Computed values

Q: What does r2SCAN+rVV10 give for SnSe3 (P21/m, no. 11)?
A: The mean Sn on-site force constant is 69 N/m and the mean Se on-site force constant is 101 N/m.

Q: What does hybrid DFT (HSE06) give for CaCoF5 (C2/c, no. 15)?
A: The ε_∞ is 2.26, the refractive index n is 1.50, the double refraction is 0.059, the below-gap reflectance is 0.040 and the α_e is 7.03 Å³ per formula unit.